We ran DFT-r2SCAN on CoGa5 (I4/mcm) and found that its interband imaginary permittivity ε″ at 3 eV is 36 and its interband imaginary permittivity ε″ at 5 eV is 7.6.
We ran DFT-r2SCAN on Sc6Co5Cu (Immm) and found that its formation energy is -0.29 eV per atom.